Computed values

Task: estimate the r2SCAN+rVV10 result for AgZn2GaS4 in I-4 (temperature: 300).
Answer: r2SCAN-BTE phonon thermal conductivity at 300 K, maximised over all directions 4.61 W m⁻¹ K⁻¹, mean κ_lat at 300 K with no phonon–isotope scattering (r2SCAN phonon BTE) 4.32 W m⁻¹ K⁻¹, relative weight of four-phonon processes in the scattering of heat-conducting phonons at 300 K (r2SCAN Boltzmann transport) 22.8 %, phonon mean-free-path at a normalised accumulated thermal conductivity of 0.5 at 300 K (Peierls–Boltzmann equation, r²SCAN) 65.6 nm, lattice thermal conductivity κa at 300 K from r2SCAN BTE calculations 4.61 W m⁻¹ K⁻¹ and b-axis κl at T = 300 K obtained by solving the BTE with the r²SCAN functional 4.61 W m⁻¹ K⁻¹

Q: What does Boltzmann equation in r2SCAN+U give for SrV2O5 in Pmmn?
A: The proportion of κ_lat due to intermode phonon tunnelling at 300 K (Boltzmann transport, r²SCAN+U) is 4.00 % and the mean relative phonon linewidth at 300 K (BTE, r2SCAN+U) is 1.50 %.

Q: What does DFT (r2SCAN) give for KMgAsO4 in R-3?
A: The heat of formation is -2.2 eV/atom.

Task: estimate the r2SCAN+U result for Ba2Cu(PO4)2 in C2/m.
Answer: atomic volume 16 Å^3/atom

Q: What does the bands' velocities (r2SCAN, with PBEsol's spin-orbit correction) give for Pt2InBi in P-6m2?
A: The ωp (r2SCAN + SOC correction, if any) is 5.78 eV.

Q: What does r2SCAN, from the optical spectrum give for MgSc2S3 in P-3m1?
A: The conduction-electron plasma energy is 3.19 eV.

Task: estimate the the Boltzmann equation for a metal (on r2SCAN's electron-phonon coupling, with PBEsol's spin-orbit correction) result for YTaCo4B4 in P4/mmm.
Answer: electron mean free path λ at 300 K (r2SCAN, with any SOC correction) 5.4 nm, r2SCAN electron-phonon resistivity at 300 K, SOC-corrected where applicable 26.95 μΩ cm, r2SCAN resistivity of a square wire of width 8 nm at 300 K, including any spin-orbit correction 33.1 μΩ cm, Drude momentum relaxation time of electrons at 300 K in r2SCAN, with any spin-orbit coupling correction included 12.2 fs, resistivity anisotropy ρ_max/ρ_min 1.28 and ρel-ph (T = 300 K, lowest-resistivity direction) 23.07 μΩ cm

Task: estimate the AMSET (on HSE06's bands) result for InAsSe in Pnma.
Answer: μn (photodiode) 299.1 cm²/Vs and hole drift mobility in the photodiode 72.7 cm²/Vs